DFT results

Compound & Case & Theory & Remark & Result \\
\hline
ion-pair process e⁻ + Ni(CO)3(PH3) → [Ni(CO)2(PH3)]⁻ + [CO]⁺ + e⁻ (gas phase) & - & ωB97M-V//ωB97X-D3(BJ) & not checked against measurements & thermochemical threshold energy at 0 K 14.85 eV \\
dissociation of adsorbed Ti(NH3)Br4 into adsorbed Ti(NH3)Br3 and Br on the N/Ti-terminated TiN(100) surface & - & r2SCAN+rVV10//rev-vdW-DF2 & this method puts whole depositions too far uphill & reaction energy (each species adsorbed separately) 0.49 eV \\
HCl on non-crystalline SiO2 with 2.1 O–SiMe3 and 2.1 OH per nm² & molecular adsorption, coverage 0.69 nm⁻² & rev-vdW-DF2//r2SCAN+rVV10 & not checked against measurements; one small patch, and a learned potential made the glass; the surface is metastable, as it has a lower form & adsorption energy (negative if bound) -0.39 eV \\
C–Cu pair (neutral atoms, isolated) & zero of energy at infinitely separated atoms, lowest electronic state obtained & scalar-relativistic CCSD(T) & not checked against measurements & interaction energy (0.125 Å apart) 8462.2 eV; interaction energy (0.15 Å apart) 6128.3 eV; interaction energy (0.2 Å apart) 3474.4 eV; interaction energy (0.25 Å apart) 2137.1 eV; interaction energy (0.3 Å apart) 1409.0 eV; interaction energy (0.35 Å apart) 980.9 eV \\
intermediate species in the vapor-phase ligand exchange of WOCl4 with AlH3 producing WH(O)Cl3 and AlH2Cl & singlet, with both the reactant and the product bonds & PW6B95-D3(BJ)//ωB97X-D3(BJ) & not checked against measurements & enthalpy at 298 K relative to the separated reactants -102.3 kJ/mol \\
an adatom of Si on free-standing monolayer 2H-MoS2 & - & rev-vdW-DF2 & such values missed their lab check & transition level above valence band (0/-1) 2.01 eV; transition level below conduction band (0/-1) -0.28 eV; transition level relative to the vacuum level (0/-1) -4.15 eV \\
a-InGaZnO4 (cooling rate 3 K/ps) & O atom (bonded to 1 Ga and 3 Zn; 3.77 Å from the defect) at interstitial H (charge -1; as a hydroxyl; nearest metals Zn at 2.3 Å, Zn at 2.5 Å, In at 2.6 Å, In at 2.6 Å and Ga at 3.0 Å) & LAK on r2SCAN geometries & such values missed their lab check; a learned potential made the glass; it may ionize in a larger cell; metals trap two of the electrons, and in HSE06 such forms are almost never as stable as charge +1 & quadrupole coupling C_Q of ¹⁷O 2.76 MHz \\
gas-phase reaction Cu(hfac)(N2) → Cu(hfac) + N2 & hfac: hexafluoroacetylacetonato & a collision-limit estimate on CCSD(T)//PBE0-D3(BJ) & not checked against measurements & log10 of an upper bound on the high-pressure rate constant in s⁻¹ (200 °C) 8.3; log10 of an upper bound on the high-pressure rate constant in s⁻¹ (300 °C) 9.8; log10 of an upper bound on the high-pressure rate constant in s⁻¹ (400 °C) 10.9 \\